DFT results

| compound | symmetry | case | functional | remark | result |
|---|---|---|---|---|---|
| monoclinic HfO2 | - | point defect Zr_{Hf} | G0W0 from r2SCAN + r2SCAN relaxation energies | less sure for a partly filled d or f shell; a charge may not be stable; the host's gap may be too narrow; a doubtful quasiparticle; not converged with the cell's size; not checked against measurements | transition level above valence band (-1/-2) 6.13 eV |
| 3C-SiC | F-43m | H on C's site | r2SCAN with HSE06 band edges | - | transition level above valence band (+1/0) 2.09 eV; transition level below conduction band (+1/0) 0.14 eV |